Simulation summary

Au2TiAl [P4/mmm] was studied in DFT-HSE06, where its net moment equals 0.3 μB per atom.
Within PET-MAD-S 1.6 (machine-learned potential), CdHg3Te4 [R3m] is found to have a volume of 35 Å³ per atom.
NiAgSn8 [C222] was studied in MACE-MPA-0 (machine-learned potential), where its volume equals 25 Å³ per atom.
Within GFN1-xTB (tight binding), In4As2PSb [I-4] (under biaxial strain of +1% in the (001) plane) is found to have an energy relative to the unstrained cell of 0.765 meV/atom and a mean in-plane stress, positive in tension of 0.421 GPa.